Simulation summary

[r2SCAN meta-GGA] K₄PaNb₃O₁₂ [Im3̄m]: Nb 4d electron count per atom (filled states) = 2.5, Nb 4d-band center vs. VBM (occupied states) = -3.42 eV, O 2p electron count per atom (filled states) = 4.9, O 2p-band center vs. VBM (occupied states) = -2.08 eV
[r2SCAN meta-GGA] Ca2PtGa10 [I4/mmm]: optical absorption per unit volume of a small spherical particle in water between 400 and 700 nm = 11 μm²/μm³, optical absorption per unit volume of a small spherical particle in water between 700 and 1350 nm = 5.5 μm²/μm³
[r2SCAN meta-GGA] BaAgHgF₆ [P1]: E above hull = 68 meV/atom, atomization energy per atom = 3.50 eV atom⁻¹, mass density = 5.78 g/cc, formation energy E_f calculated with spin–orbit coupling (SOC) = -2.309 eV atom⁻¹
[r²SCAN+rVV10] In₅Bi₃ [Cmmm]: interband contribution to ε2 at 3 eV = 8.3, interband contribution to ε2 at 5 eV = 2.4
[r2SCAN meta-GGA] Ni₂PtSn [Fm3̄m]: mean net atomic charge of Ni from Bader analysis = 0.03 e, mean net atomic charge of Pt from Bader analysis = -0.78 e, mean net atomic charge of Sn from Bader analysis = 0.71 e
[r2SCAN meta-GGA] MoNi3Pd3 [P63/m]: width of the hyperbolic region = 0.00 eV, mean imaginary dielectric constant ε₂ due to interband transitions at wavelengths of 800 to 2500 nm = 81
[r2SCAN meta-GGA] SrTa₂O₆ (strontium metatantalate) [C2/m]: bandgap pressure coefficient αP = 1.2 meV/GPa, calculated V(dE_g/dV) = -0.11 eV, calculated slope of the minimum direct gap vs. ln(V/V0) = -0.11 eV, bulk modulus = 96.9 GPa
[r2SCAN meta-GGA] Rb₂TlGe₂Cl₇ [C2/m]: bandgap (r2SCAN, SOC not included) = 1.80 eV
[r2SCAN meta-GGA] LaCu₂Zn [P6₃/mmc]: ρ × λ (worst axis) = 25.0 ×10⁻¹⁶ Ω m²
[r2SCAN meta-GGA] Ba₂Ir₂InSn₃ [Cm]: closest Ir–Sn contact distance = 2.72 Å, closest Ir–In contact distance = 2.78 Å, closest Ba–Ir contact distance = 3.39 Å
[r2SCAN meta-GGA] NbO₂F (niobium dioxide fluoride) [Ima2]: formation energy per atom = -3.06 eV atom⁻¹
[r²SCAN+U] Rb₂FeNpO₆ [Fm3̄m]: total magnetic moment per atom = 0.00 μ_B/atom
[r2SCAN meta-GGA] Mg₂In₃Ga₄ [C2/c]: partial DOS of In 5s states at EF per eV and In atom = 0.11, partial DOS of In 5p states at EF per eV and In atom = 0.30, partial DOS of Ga 4s states at EF per eV and Ga atom = 0.11, partial DOS of Ga 4p states at EF per eV and Ga atom = 0.32
[r2SCAN meta-GGA] ScCu₄Ga₂ [R3̄m]: CIE L* = 82, color coordinate a* = 5, b* (CIELAB color) = 15, CIELAB chroma = 16
[r2SCAN meta-GGA] Mg₄Ni [Ibam]: formation energy per atom = -0.05 eV atom⁻¹
[r²SCAN+rVV10 shifted to the HSE06 gap] C18H12CrN3O2 [P-1]: long-wavelength index of refraction = 2.00, ε_inf = 3.99, refractive index at 589 nm = 2.14, static electronic birefringence = 0.382, double refraction for 589 nm light = 0.451, direct-transition absorption onset at α = 1 × 10⁴ cm⁻¹ = 2.60 eV
[r2SCAN meta-GGA] YMgPd₄Ga₂ [P4/mmm]: unscreened free-electron (Drude) plasma energy = 6.04 eV, minimum unscreened plasma energy over polarizations = 5.67 eV, energy of the lowest-lying plasmon = 12.80 eV, −Re(ε)/Im(ε) at a wavelength of 633 nm = 0.27, percentage of solar radiation absorbed by an opaque slab = 37 %, luminous transmittance of a 10 nm thick film = 40 %
[r2SCAN meta-GGA] Sr₂Rh₄InSb₃ [P4̄m2]: mean net atomic charge of Sr from Bader analysis = 1.42 e, mean net atomic charge of Rh from Bader analysis = -0.80 e, mean net atomic charge of In from Bader analysis = 0.41 e, mean net atomic charge of Sb from Bader analysis = -0.01 e
[r²SCAN+rVV10] AlSnS₂ [C2/c]: mean atomic volume = 24.4 A^3/atom
[r2SCAN meta-GGA] La₃Ru₂Zn [P4/mmm]: principal EFG component Vzz at the Ru site = 0.71 ×10²¹ V/m², asymmetry parameter η of the Ru EFG tensor = 0.00, size of the Ru NMR quadrupolar coupling CQ = 7.86 MHz, maximum ruthenium nuclear quadrupole resonance (NQR) frequency = 2.36 MHz, principal EFG component Vzz at the Zn site = 2.38 ×10²¹ V/m², asymmetry parameter η of the Zn EFG tensor = 0.00
[r2SCAN meta-GGA] Na₃Np₂VN₆ [C2/m]: closest V–N contact distance = 2.14 Å, closest Np–N contact distance = 2.18 Å, closest Na–N contact distance = 2.53 Å
[r²SCAN+rVV10 shifted to the HSE06 gap] C12H18O2 [P-1]: refractive index for 589 nm light polarised at an angle of 19° to the b-axis = 1.61, refractive index approximately perpendicular to (001) at a wavelength of 589 nm = 1.64, real part of the refractive index at 589 nm with the electric field 3° off the a axis = 1.69
[r²SCAN+rVV10] C₁₂H₂₄N₁₀O₈Zn [P1̄]: electron DOS mass mde = 9.8 mₑ, conduction-band effective DOS at 300 K = 7.6e+20 cm^-3, ΔE to next CB = 0.12 eV, valence-band hole effective mass = 1.7 mₑ, hole DOS effective mass = 3.4 mₑ, hole effective density of states (Nv) at 300 K = 1.6e+20 cm^-3
[r2SCAN meta-GGA] Cu₃NbTe₂S₂ [Cmm2]: conduction-band effective mass = 1.10 mₑ